Calculated properties

Ba<sub>3</sub>ZnNb<sub>2</sub>O<sub>9</sub> in No. 164 (at 300 K) was studied in DFT (r2SCAN), where its intragrain lattice thermal conductivity along a for a grain size of 100 nm equals 3.2 W m⁻¹ K⁻¹, its intragranular κ<sub>lat</sub> along the b axis (grain size 100 nm) equals 3.2 W m⁻¹ K⁻¹ and its single-grain lattice thermal conductivity κ<sub>l</sub> (c axis, 100 nm grain) equals 2.7 W m⁻¹ K⁻¹. Cd<sub>5</sub>TeSe<sub>4</sub> in No. 156 (at 300 K) was studied in r2SCAN+rVV10, where its intragrain lattice thermal conductivity along a for a grain size of 100 nm equals 2.2 W m⁻¹ K⁻¹, its intragranular κ<sub>lat</sub> along the b axis (grain size 100 nm) equals 2.2 W m⁻¹ K⁻¹ and its single-grain lattice thermal conductivity κ<sub>l</sub> (c axis, 100 nm grain) equals 1.3 W m⁻¹ K⁻¹. Within DFT (r2SCAN), Gd<sub>7</sub>O<sub>12</sub> in No. 148 (at 300 K) (remark: metallic, and in good metals electrons carry most of the heat; the lattice part leaves out scattering by electrons, so may be too high) is found to have an intragrain lattice thermal conductivity along a for a grain size of 100 nm of 2.4 W m⁻¹ K⁻¹, an intragranular κ<sub>lat</sub> along the b axis (grain size 100 nm) of 2.4 W m⁻¹ K⁻¹ and a single-grain lattice thermal conductivity κ<sub>l</sub> (c axis, 100 nm grain) of 2.5 W m⁻¹ K⁻¹. CaMnOS in No. 36 (at 300 K) was studied in DFT (r2SCAN), where its intragrain lattice thermal conductivity along a for a grain size of 100 nm equals 4.7 W m⁻¹ K⁻¹, its intragranular κ<sub>lat</sub> along the b axis (grain size 100 nm) equals 2.7 W m⁻¹ K⁻¹ and its single-grain lattice thermal conductivity κ<sub>l</sub> (c axis, 100 nm grain) equals 2.6 W m⁻¹ K⁻¹. Within DFT (r2SCAN), BaSr<sub>2</sub>MgSi<sub>2</sub>O<sub>8</sub> in No. 164 (at 300 K) is found to have an intragrain lattice thermal conductivity along a for a grain size of 100 nm of 2.3 W m⁻¹ K⁻¹, an intragranular κ<sub>lat</sub> along the b axis (grain size 100 nm) of 2.3 W m⁻¹ K⁻¹ and a single-grain lattice thermal conductivity κ<sub>l</sub> (c axis, 100 nm grain) of 2.6 W m⁻¹ K⁻¹. Within DFT (r2SCAN), Li<sub>2</sub>TaNbO<sub>4</sub> in No. 187 (at 600 K) is found to have an intragrain lattice thermal conductivity along a for a grain size of 100 nm of 10 W m⁻¹ K⁻¹, an intragranular κ<sub>lat</sub> along the b axis (grain size 100 nm) of 10 W m⁻¹ K⁻¹ and a single-grain lattice thermal conductivity κ<sub>l</sub> (c axis, 100 nm grain) of 1.3 W m⁻¹ K⁻¹. TlCuHfSe3 in Cmcm (at 300 K) was studied in DFT (r2SCAN), where its intragrain lattice thermal conductivity along a for a grain size of 100 nm equals 1.2 W m⁻¹ K⁻¹, its intragranular κ<sub>lat</sub> along the b axis (grain size 100 nm) equals 0.25 W m⁻¹ K⁻¹ and its single-grain lattice thermal conductivity κ<sub>l</sub> (c axis, 100 nm grain) equals 0.97 W m⁻¹ K⁻¹. rhombohedral LaOF (at 600 K) was studied in DFT (r2SCAN), where its intragrain lattice thermal conductivity along a for a grain size of 100 nm equals 3.2 W m⁻¹ K⁻¹, its intragranular κ<sub>lat</sub> along the b axis (grain size 100 nm) equals 3.2 W m⁻¹ K⁻¹ and its single-grain lattice thermal conductivity κ<sub>l</sub> (c axis, 100 nm grain) equals 2.0 W m⁻¹ K⁻¹. Ta<sub>2</sub>PdSe<sub>2</sub>S<sub>4</sub> in No. 12 (at 300 K) was studied in r2SCAN+rVV10, where its intragrain lattice thermal conductivity along a for a grain size of 100 nm equals 0.97 W m⁻¹ K⁻¹, its intragranular κ<sub>lat</sub> along the b axis (grain size 100 nm) equals 17 W m⁻¹ K⁻¹ and its single-grain lattice thermal conductivity κ<sub>l</sub> (c axis, 100 nm grain) equals 4.5 W m⁻¹ K⁻¹. Sr<sub>5</sub>Sb<sub>3</sub>F in No. 140 (at 600 K) was studied in r2SCAN+rVV10, where its intragrain lattice thermal conductivity along a for a grain size of 100 nm equals 0.51 W m⁻¹ K⁻¹, its intragranular κ<sub>lat</sub> along the b axis (grain size 100 nm) equals 0.51 W m⁻¹ K⁻¹ and its single-grain lattice thermal conductivity κ<sub>l</sub> (c axis, 100 nm grain) equals 0.49 W m⁻¹ K⁻¹. Within DFT (r2SCAN), SrSc2O4 in Cmcm (at 300 K) is found to have an intragrain lattice thermal conductivity along a for a grain size of 100 nm of 9.0 W m⁻¹ K⁻¹, an intragranular κ<sub>lat</sub> along the b axis (grain size 100 nm) of 4.1 W m⁻¹ K⁻¹ and a single-grain lattice thermal conductivity κ<sub>l</sub> (c axis, 100 nm grain) of 4.6 W m⁻¹ K⁻¹. Within DFT (r2SCAN), CuBe<sub>2</sub>GaSe<sub>4</sub> in No. 121 (at 600 K) is found to have an intragrain lattice thermal conductivity along a for a grain size of 100 nm of 4.6 W m⁻¹ K⁻¹, an intragranular κ<sub>lat</sub> along the b axis (grain size 100 nm) of 4.6 W m⁻¹ K⁻¹ and a single-grain lattice thermal conductivity κ<sub>l</sub> (c axis, 100 nm grain) of 3.3 W m⁻¹ K⁻¹.